First-principles data

| compound | symmetry | method | largest local magnetic moment (spin contribution) [Bohr magnetons] |
|---|---|---|---|
| MnB2TiO6 | R-3 | PBEsol+U | 4.625 |